Simulation summary

PET-OMat-S (machine-learned potential) gives chlorine incorporated on the sulfur sublattice (site 4 of 4) in TaW3S8 (space group Imm2, orthorhombic) (1 in 16) (remark: doubtful: it includes the strain energy of another functional's geometry) a substitution energy E_sub of -0.11 eV.
PBEsol predicts that Zn substituting for Si in SiN2 (space group Pa-3) (1 in 16) (remark: doubtful) has a substitution energy E_sub of 5.55 eV.
HSE06 predicts that Fe substituting for Mo in MgMoIr2 (space group P4/mmm) (1 in 8) has a substitution energy E_sub of 0.52 eV.
MS-PBEl predicts that Pb substituting for In (next to 4 P) in AgIn3P2Se2 (space group P-4m2) (1 in 12) (remark: doubtful: it includes the strain energy of another functional's geometry) has a substitution energy E_sub of 1.45 eV.
HSE06 gives copper incorporated on the silicon sublattice in Mn5Si3-type Zr5Si3 (1 in 12) (remark: doubtful) a substitution energy E_sub of 2.54 eV.
optB88-vdW gives phosphorus incorporated on the nitrogen sublattice in AgH3NBr (space group P21/m, monoclinic) (1 in 12) (remark: doubtful: it includes the strain energy of another functional's geometry) a substitution energy E_sub of 1.38 eV.
MACE-MPA-0 (machine-learned potential) predicts that chlorine incorporated on the oxygen sublattice in Zr3O (space group R-3c, rhombohedral) (1 in 8) has a substitution energy E_sub of 4.60 eV.
PBEsol predicts that lead incorporated on the tin sublattice (5-fold site) in Ba2Pd4Sn3Bi (space group C222, orthorhombic) (1 in 9) has a substitution energy E_sub of 0.57 eV.
r²SCAN+D3(BJ) gives zinc incorporated on the aluminum sublattice (12-fold site) in ZrCu4Al8 (space group C2/m, monoclinic) (1 in 16) (remark: doubtful: it includes the strain energy of another functional's geometry) a substitution energy E_sub of -0.23 eV.
PBEsol predicts that calcium incorporated on the potassium sublattice in KTaO3 (space group C2/c, monoclinic) (1 in 8) has a substitution energy E_sub of -0.96 eV.
r²SCAN gives selenium incorporated on the sulfur sublattice in monazite-type CaSO4 (space group P21/c, monoclinic) (1 in 4) a substitution energy E_sub of 3.55 eV.
rev-vdW-DF2 predicts that titanium incorporated on the vanadium sublattice in Ta2V3Co (space group R-3m, rhombohedral) (1 in 12) (remark: doubtful: it includes the strain energy of another functional's geometry) has a substitution energy E_sub of 0.17 eV.